Computed values

Ga3Ni2Rh2Sn2 in P4/nmm / r²SCAN / magnetic moment per atom 0.00 Bohr magnetons per atom
CaO3Ti in R-3 / r²SCAN / magnetic moment per atom 0.00 Bohr magnetons per atom
Al2Cl7In in C2 / r²SCAN / magnetic moment per atom 0.00 Bohr magnetons per atom
CuInSe2 in Pmc21 / r²SCAN+rVV10 / magnetic moment per atom 0.00 Bohr magnetons per atom
Br12I7IrLi2O14Y14 in P-1 / r²SCAN / magnetic moment per atom 0.00 Bohr magnetons per atom
Fe5H7O48PbS12 in P1 / r²SCAN+U+rVV10 / magnetic moment per atom 0.07 Bohr magnetons per atom
Ba8Pd15B in R3m / r²SCAN / magnetic moment per atom 0.00 Bohr magnetons per atom
VW8In in I4/mmm / GGA-PBEsol / magnetic moment per atom 0.00 Bohr magnetons per atom